Computed values

Q: What does PBEsol on rescaled r²SCAN geometries give for C at a vacancy trap on the Si sublattice of Ni₂Si [Pnma] (nearest neighbors of C: 6 Ni) (remark: not checked against measurements)?
A: The ZPE-uncorrected E_bind(C_i–vacancy) with attraction taken as positive is 1.52 eV and the zero-point-corrected vacancy binding energy E_bind of interstitial C (ZPE from r2SCAN, positive when binding is favorable) is 1.57 eV.

Q: What does r²SCAN+rVV10+SOC give for bismuth adatom on free-standing single-layer 1T-SnS₂ (remark: such values missed their lab check)?
A: The double donor level (2+/+) above E_v is 0.36 eV, the double donor level (2+/+) below E_c is 1.59 eV and the CTL (+2/+1) w.r.t. vacuum is -6.75 eV.

Task: estimate the r²SCAN+rVV10 result for polar orthorhombic (Pca21) Hf₀.₅Zr₀.₅O₂ with Gd on 6.25% of the cation sites and compensating vacancies on 1.56% of the O sites ((111) film, ε_xx = ε_yy = -3%, single SQS cell (Hf₁₅Zr₁₅Gd₂O₆₃)).
Answer: average dynamical charge of Gd, Born (transverse) 4.06 e, average dynamical charge of Hf, Born (transverse) 5.22 e, average dynamical charge of Zr, Born (transverse) 5.30 e and average dynamical charge of O, Born (transverse) -2.63 e

Q: What does ωB97M-V//ωB97X-D3(BJ) give for the gas-phase dissociation ZrF4(SMe2)⁺ (in loosely held pieces) → ZrF3(SMe2) + F⁺ (remark: not checked against measurements)?
A: The E_diss at 0 K is 15.18 eV.

Task: estimate the r²SCAN + T-matrix and Boltzmann transport result for I_C in C [Fd-3m] (net charge +1 per defect, number density 1 x 10^20/cm^3, scattering by free charge carriers excluded) (remark: this method missed its lab check on dopants that give free carriers).
Answer: k_L (T = 200 K) 493 W m-1 K-1, k_L (T = 400 K) 329 W m-1 K-1 and k_L (T = 600 K) 311 W m-1 K-1

Task: estimate the r²SCAN+rVV10 result for perovskite SrTiO3 with 1 Hf for Ti in 4 formula units ((110) film clamped to the lattice of SrRuO3, space group P1, pseudocubic axes a ≤ b) (remark: not checked against measurements; for one orientation of the dopants).
Answer: a 3.938 Å, b 3.941 Å, unit-cell dimension c 3.910 Å, V/Z 60.66 Å^3, average cation–anion–cation bond angle between linked octahedra 166.7 ° and maximum lattice angle deviation from 90° 0.9 °

Task: estimate the r2SCAN meta-GGA result for polar orthorhombic (Pca21) HfO₂ with Ba on 3.12% of the cation sites and compensating vacancies on 1.56% of the O sites ((001)-oriented film at 0% biaxial strain, single Hf₃₁BaO₆₃ special quasirandom structure, lowest unconstrained polarization-switching path found for 32 formula units) (remark: not checked against measurements).
Answer: barrier height for polarization switching 37.5 meV per formula unit

Q: What does ωB97M-V//ωB97X-D3(BJ) give for the gas-phase ion-pair formation e⁻ + ZrI2 → ZrI⁺ + I⁻ + e⁻ (remark: not checked against measurements)?
A: The thermodynamic threshold (T = 0 K) is 7.33 eV.

Task: estimate the rev-vdW-DF2//r²SCAN+rVV10 result for the reaction NH2* → NH* + H* (decomposition of an adsorbed fragment; the group's H moves to a surface N atom that is three or more bonds from its site, and its N atom bonds to a surface Al atom that is two bonds from its site) at two bonded surface atoms (Al-NH2 and N-H) on otherwise clean AlN(11-20) (simulation cell of area 1.07 nm²) (remark: r2SCAN+rVV10 missed its lab check on barriers).
Answer: reaction barrier 1.67 eV and E_a,rev 0.16 eV

Task: estimate the HSE06-D3//r²SCAN+rVV10 result for CoCp(CO)2 adsorbed on amorphous SiO2 with 4.1 Si-CH3 per nm² (not dissociated, surface concentration 0.69E14 cm-2) (remark: not checked against measurements; one small patch, and a learned potential made the glass).
Answer: adsorption energy (negative if bound) -0.74 eV

Q: What does r²SCAN-D4//ωB97X-D3(BJ) give for the gas-phase dissociative electron attachment e⁻ + InCl(NMe2)2 → InCl(NMe2) + NMe2⁻ (remark: not checked against measurements)?
A: The thermodynamic threshold (T = 0 K) is 1.44 eV.

Q: What does RPBE//rev-vdW-DF2 give for the elementary step CH₃CH(CH₃)OH* + * → CH₃CH(CH₂)OH* + H* on Ni(111) (remark: not checked against measurements)?
A: The ΔE_r (each adsorbed species calculated separately) is 0.46 eV.